Calculated properties

| Compound | Space group | Case | Method | Result |
|---|---|---|---|---|
| PbSnZn2Te4 | R3m, no. 160 | - | DFT (PBEsol) | N(E) within ~0.2 eV of E_F 0.182 states/eV per atom |
| LaScO | P4/nmm | - | DFT (r2SCAN) | N(E) within ~0.2 eV of E_F 0.859 states/eV per atom; shear modulus (VRH average) 22.73 GPa; E_Hill 59.85 GPa; elastic stiffness coefficient c11 92.66 GPa; elastic stiffness coefficient c12 49.20 GPa; elastic stiffness coefficient c13 28.76 GPa |
| Mg4Sn3 | Immm, no. 71 | sheared by +5.4% between the [100] and [010] axes | TASK | N(E) within ~0.2 eV of E_F 0.322 states/eV per atom |
| NiPtBi3 | P2_1/m, no. 11 | uniaxially strained by -1.5% along [001] | SG4 | N(E) within ~0.2 eV of E_F 0.539 states/eV per atom |
| Y2TaNbSn2 | P-4m2, no. 115 | - | r2SCAN+SOC | N(E) within ~0.2 eV of E_F 0.965 states/eV per atom |
| NbPtS2Se2 | Pm, no. 6 | at 4 GPa | DFT (LDA) | N(E) within ~0.2 eV of E_F 0.473 states/eV per atom |
| InHfTi2N4 | P2/m, no. 10 | - | DFT (LDA) | N(E) within ~0.2 eV of E_F 0.485 states/eV per atom |
| Lu4AsTe3 | Cmmm | at 0.5 GPa | DFT (r2SCAN) | N(E) within ~0.2 eV of E_F 0.378 states/eV per atom |